Formula & System & Functional & Remark & Quadrupole coupling C_Q of ¹⁷O [MHz] \\
\hline
amorphous InGaZnO4 (cooled at 3 K/ps) & O atom (bonded to 1 In, 1 Ga and 1 Zn; 3.31 Å from the defect) at an O vacancy holding one H (charge -1; as H on metal; the missing O was bonded to 2 In, 1 Ga and 1 Zn; nearest metals In at 1.3 Å, In at 2.1 Å, Ga at 2.3 Å, Zn at 2.7 Å and Ga at 3.4 Å) & LAK on r2SCAN geometries & such values missed their lab check; a learned potential made the glass; metals trap two of the electrons, and in HSE06 such forms are almost never as stable as charge +1 & 4.02 \\